Calculated properties

Formula  Case  Method  Remark  Result
non-crystalline SiO2 with 4.1 surface OH groups per square nanometer  reaction [C6H5O3P]H* + HfCl4 → [C6H5O3P]HfCl3* + HCl at a full inhibitor layer of phenylphosphonic acid (bound by PhPO3H2 + OH* → PC6H6O3* + H2O; 3.4 per nm²), surface cell area 1.45 nm²  ωB97M-V//r²SCAN+rVV10  not checked against measurements; a chelated product may be lower; one patch of a glass that a learned potential made; the slab has a lower form  net reaction energy with reactants and products at infinite separation -0.04 eV
F-terminated amorphous HfO2 (6.7 F nm⁻²)  reaction HfCl4 → HfCl4* (between the inhibitors) at a full inhibitor layer of aniline (bound by aniline → aniline*; 3.3 per nm²), less one molecule per cell,, surface cell area 1.19 nm²  r²SCAN+rVV10  not checked against measurements; one patch of a glass that a learned potential made; the slab has a lower form  ΔE, separated reactants → adsorbed products -1.94 eV
clean Ru(0001) surface  reaction Ru(EtCp)2 → C14H17Ru* + H* (by C-H scission; Ru(EtCp)2 = bis(ethylcyclopentadienyl)ruthenium) at a full inhibitor layer of (dimethylamino)dimethyl(3,3,3-trifluoropropyl)silane (bound by SiMe2(C2H4CF3)(NMe2) → SiC7H15NF3* + ½ H2; 1.9 per nm²), less one molecule per cell,, surface cell area 1.57 nm²  r²SCAN+rVV10  not checked against measurements  ΔE, separated reactants → adsorbed products -1.61 eV
clean TiN(100) surface  reaction [C2H2N3]* + Mo(CO)6 → [C2H2N3]Mo(CO)5* + CO at a full inhibitor layer of 1,2,4-triazole (bound by triazole → C2H2N3* + ½ H2; 5.6 per nm²), less one molecule per cell,, surface cell area 1.78 nm²  optB88-vdW//r²SCAN+rVV10  not checked against measurements  ΔE, separated reactants → adsorbed products -0.30 eV; net reaction energy with reactants and products at infinite separation -0.08 eV
clean Cu(110) surface  reaction HfCl4 → HfCl3* + Cl* at a full inhibitor layer of aniline (bound by aniline → C6H6N* + ½ H2; 3.7 per nm²), surface cell area 1.08 nm²  optB88-vdW//r²SCAN+rVV10  not checked against measurements; the inhibitors move aside, over an unknown barrier  ΔE, separated reactants → adsorbed products -0.52 eV